Calculated properties

r2SCAN+rVV10 gives a surface N atom (bonded to 3 Al, and to Mg of the adsorbate; 1.7 Å below the adsorbate-free surface's top heavy atom) beside the adsorbed product of the step N-H* + MgCp2 → N-Mg(C5H5)* + CpH on AlN(10-10) fully covered with Al-NH2 and N-H groups (one NH2 per top Al, one H per top N) (adsorbate coverage of 1.08 per nm²) (remark: the product may have lower forms) a d_min(N–Al) of 1.87 Å, a maximum N–Al bond length of 1.88 Å and a substrate–adsorbate bond distance d(N–Mg) of 2.14 Å.